formula & symmetry & system & functional & frequency below which heat is carried (50%) [cm-1] & frequency below which heat is carried (90%) [cm-1] \\
\hline
AgGaSnS$_{4}$ & I$\bar{4}$ & 600 K & r2SCAN+rVV10 & 28 & 79 \\
CoCrF$_{6}$ & P$\bar{1}$ & 300 K & r2SCAN+U & 86 & 239 \\
hauerite (manganese disulfide) & - & 300 K & r2SCAN & 59 & 154 \\
Zr$_{2}$FePtBi$_{2}$ & I$\bar{4}$2d & 600 K & r2SCAN & 48 & 101 \\
RbYbO2 & R-3m & at 300 K & r2SCAN & 85 & 148 \\
La$_{4}$Co$_{3}$MnO$_{12}$ & P$\bar{1}$ & 300 K & r2SCAN+U & 60 & 268 \\
CaCrP$_{2}$O$_{7}$ & P$\bar{1}$ & 600 K & r2SCAN+U & 75 & 279 \\
B1 barium sulfide & - & 300 K & r2SCAN+rVV10 & 35 & 89 \\
Sr3Fe2(SeO3)6 & R-3c & at 300 K & r2SCAN+U & 41 & 84 \\
HfSe2 & R-3m & at 300 K & r2SCAN+rVV10 & 35 & 93 \\
ZnBeTe$_{2}$ & Pmn2$_{1}$ & 300 K & r2SCAN+rVV10 & 40 & 100 \\
Fe$_{2}$(SeO$_{3}$)$_{3}$ (ferric selenite) & P6$_{3}$/m & 300 K & r2SCAN+U & 43 & 131 \\
LiMgVO$_{4}$ & Cmcm & 300 K & r2SCAN & 103 & 240 \\
MgBe2N2 & P-3m1 & at 600 K & r2SCAN & 249 & 541 \\
Ag$_{2}$Ga$_{2}$GeO$_{6}$ & C2/m & 300 K & r2SCAN & 66 & 205 \\
FeSbO$_{2}$F$_{2}$ & C2/c & 600 K & r2SCAN+U & 63 & 287 \\
3R-silver chromite & - & 300 K & r2SCAN+U & 132 & 301 \\
K$_{2}$LiTiAs$_{2}$ & Ibam & 300 K & r2SCAN+rVV10 & 57 & 121 \\
La$_{2}$GeI$_{2}$ & P$\bar{3}$m1 & 300 K & r2SCAN+rVV10 & 38 & 112 \\
Cu3Mg2SbO6 & R-3c & at 600 K & r2SCAN & 89 & 265 \\
HfTi$_{2}$Pt$_{4}$Sb$_{4}$ & I$\bar{4}$2m & 600 K & r2SCAN & 41 & 82 \\
YWN$_{3}$ & Pm & 600 K & r2SCAN & 74 & 205 \\
alpha-gadolinium sesquisulfide & - & 300 K & r2SCAN & 49 & 125 \\
AgIn$_{4}$AlTe$_{8}$ & P$\bar{4}$2m & 600 K & r2SCAN+rVV10 & 23 & 53 \\
Lu2MgS4 & Fd-3m & at 600 K & r2SCAN & 36 & 84 \\
NaSr$_{2}$AlP$_{3}$ & C2/m & 300 K & r2SCAN & 36 & 182 \\
wurtzite beryllium telluride & - & 600 K & r2SCAN & 93 & 125 \\
rhombohedral double perovskite Sr$_{2}$CrOsO$_{6}$ & - & 600 K & r2SCAN+U & 102 & 345 \\
InWO$_{4}$ & Cmmm & 600 K & r2SCAN+U & 91 & 238 \\
half-Heusler NbRuSb & F$\bar{4}$3m & 300 K & r2SCAN & 85 & 181 \\
Ba$_{2}$FeS$_{3}$ & Pnma & 600 K & r2SCAN+rVV10 & 39 & 93 \\
MnCr$_{2}$F$_{8}$ & I$\bar{4}$2m & 300 K & r2SCAN+U & 80 & 236 \\